r2SCAN predicts that monoclinic Pt2O3 (diplatinum trioxide) (No. 8) has a calculated band gap of 0.00 eV.

r2SCAN predicts that orthorhombic Cr5B2 (No. 65) (without spin polarization) has a calculated band gap of 0.00 eV.

r2SCAN+rVV10 gives rhombohedral Hg4InSbSe4 (No. 160) a calculated band gap of 0.00 eV.

r2SCAN+rVV10 predicts that orthorhombic Ni2InSb3 (No. 20) has a calculated band gap of 0.00 eV.

r2SCAN+rVV10 predicts that Sr2SnC3 (Pmm2) has a calculated band gap of 0.00 eV.

r2SCAN+U predicts that orthorhombic CaScGaO4 (No. 19) (without spin polarization) has a calculated band gap of 4.93 eV.

r2SCAN predicts that hexagonal Cr3AlC2 (No. 194) has a calculated band gap of 0.00 eV.

r2SCAN predicts that orthorhombic LuB3O6 (No. 29) has a calculated band gap of 5.96 eV.